Calculated properties

Q: What does r2SCAN+rVV10 give for FeMnP2Te6 (space group R3)?
A: The DOS at the Fermi level is 0.734 states/eV per atom, the spin polarization near the Fermi level is -1.05 % and the highest spin moment of any atom is 3.760 Bohr magnetons.

Q: What does DFT (r2SCAN) give for the rock-salt TiN (110) surface (7.4 Å thick layer)?
A: The DOS at the Fermi level is 0.429 states/eV per atom.

Q: What does DFT (PBEsol) give for the (001) surface of Ni (space group Fm-3m) (5.3 Å film) (remark: doubtful)?
A: The DOS at the Fermi level is 1.749 states/eV per atom.

Q: What does DFT-LDA give for the monoclinic Co3Se4 (001) surface (5.3 Å thick layer)?
A: The DOS at the Fermi level is 0.944 states/eV per atom, the spin polarization near the Fermi level is -7.19 % and the highest spin moment of any atom is 0.181 Bohr magnetons.

Q: What does DFT (PBE) give for a (001) slab of TaSi2 (about 8 Å thick, with aluminum in place of the outermost silicon)?
A: The DOS at the Fermi level is 0.273 states/eV per atom.

Q: What does WC give for a (001) slab of Al2Ti (about 12 Å thick, with germanium in place of the outermost aluminum)?
A: The DOS at the Fermi level is 0.560 states/eV per atom.

Q: What does DFT (PBE) give for the WC-type MoN (11-20) surface (space group P-6m2) (5.7 Å thick layer)?
A: The DOS at the Fermi level is 0.407 states/eV per atom.

Task: estimate the DFT-LDA result for the HfCaSi2 (010) surface (space group Amm2) (6.0 Å thick layer).
Answer: DOS at the Fermi level 0.842 states/eV per atom

Q: What does DFT (r2SCAN) give for NiPtGeSi (space group Pmc2_1)?
A: The DOS at the Fermi level is 0.243 states/eV per atom.

Task: estimate the PBE+D3(BJ) result for MoTaSe4 (space group Cm).
Answer: DOS at the Fermi level 0.534 states/eV per atom

Q: What does DFT (PBE) give for the Ag3Li (10-10) surface (space group P6_3/mmc) (9.8 Å thick layer) (remark: doubtful)?
A: The DOS at the Fermi level is 0.316 states/eV per atom.

Task: estimate the DFT (r2SCAN) result for the PtMn3 (0001) surface (space group P6_3/mmc) (5.9 Å thick layer) (remark: doubtful).
Answer: DOS at the Fermi level 1.583 states/eV per atom

Task: estimate the AM05 result for the (001) surface of PdAg2 (space group Immm) (13.0 Å film).
Answer: DOS at the Fermi level 0.356 states/eV per atom

Q: What does DFT (PBEsol) give for the Zr2CN (110) surface (space group P4/mmm) (9.2 Å thick layer)?
A: The DOS at the Fermi level is 0.204 states/eV per atom.

Task: estimate the DFT (PBE) result for the ordered Hf0.5Ti0.5N (10-10) surface (space group P-3m1) (5.3 Å thick layer).
Answer: DOS at the Fermi level 0.254 states/eV per atom

Task: estimate the DFT (r2SCAN) result for the LuS (10-10) surface (space group P6_3/mmc) (9.4 Å thick layer).
Answer: DOS at the Fermi level 0.585 states/eV per atom

Task: estimate the vdW-DF-cx result for Ca2InN (space group Cmcm) (remark: doubtful).
Answer: DOS at the Fermi level 0.275 states/eV per atom

Task: estimate the r2SCAN+rVV10+SOC result for the Al2GaRu2Pt (100) surface (space group Cmmm) (6.4 Å thick layer).
Answer: DOS at the Fermi level 0.613 states/eV per atom

Task: estimate the DFT (r2SCAN) result for the Si2CGe (11-20) surface (space group R3m) (6.9 Å thick layer).
Answer: DOS at the Fermi level 0.237 states/eV per atom

Task: estimate the DFT (PBEsol) result for the marcasite FeTe2 (010) surface (15.6 Å thick layer) (remark: doubtful).
Answer: DOS at the Fermi level 0.564 states/eV per atom

Q: What does DFT (PBE) give for the MnP-type PdSi (100) surface (8.3 Å thick layer)?
A: The DOS at the Fermi level is 0.359 states/eV per atom.

Task: estimate the DFT-LDA result for a sheet of NbSSe (space group P63mc) (3 layers).
Answer: DOS at the Fermi level 0.974 states/eV per atom

Q: What does WC give for a freestanding sheet of TaSe2 (space group P6_3/mmc) (5 monolayers)?
A: The DOS at the Fermi level is 0.921 states/eV per atom.

Q: What does DFT (PBE) give for the Co2Ru (0001) surface (space group P-3m1) (6.1 Å thick layer) (remark: not the ground state)?
A: The DOS at the Fermi level is 1.345 states/eV per atom, the spin polarization near the Fermi level is -23.29 % and the highest spin moment of any atom is 1.316 Bohr magnetons.

Q: What does DFT (PBE) give for PtNiSi2 (space group Pmn21) (remark: doubtful)?
A: The DOS at the Fermi level is 0.249 states/eV per atom.

Task: estimate the r2SCAN+rVV10 result for the (010) surface of Ni2GeSi (space group Pmc21) (16.9 Å film).
Answer: DOS at the Fermi level 0.432 states/eV per atom

Task: estimate the r2SCAN+SOC result for TiTaSi2 (space group Pmc2_1) (remark: doubtful).
Answer: DOS at the Fermi level 0.432 states/eV per atom

Q: What does r2SCAN+rVV10 give for the (100) surface of RuNiGe2 (space group P21) (4.8 Å film)?
A: The DOS at the Fermi level is 0.405 states/eV per atom.

Task: estimate the DFT-LDA result for the AgTi3 (111) surface (space group Pm-3m) (9.3 Å thick layer).
Answer: DOS at the Fermi level 1.927 states/eV per atom

Task: estimate the r2SCAN+D3(BJ)-ATM result for the NbTa5 (100) surface (space group P2/m) (5.7 Å thick layer) (remark: doubtful).
Answer: DOS at the Fermi level 1.083 states/eV per atom

Task: estimate the WC result for the gamma-CuTi (100) surface (9.2 Å thick layer).
Answer: DOS at the Fermi level 0.775 states/eV per atom

Q: What does DFT-LDA give for the Al4CuAu (110) surface (space group Cmme) (6.6 Å thick layer) (remark: doubtful)?
A: The DOS at the Fermi level is 0.287 states/eV per atom.